Compound, Case, Method, Remark, Barrier to jump into a neighbouring Zr vacancy [eV]
amorphous Cu50Zr50 with one Zr atom replaced by Ti, averaged over sites, r2SCAN, not checked against measurements; a learned potential made the glass; the electronic state varies in some hops; only 1 site gave a value; sites were chosen for an easy hop of the host's atom, 0.55